According to PBE0, magnesium cyanamide (MgCN₂) (space group R3̄m) (+0.75% shear strain between [11-20] and [1-100]) has a calculated smallest direct gap of 6.604 eV, an energy relative to the unstrained cell of 0.101 meV/atom and a shear stress of 0.396 GPa.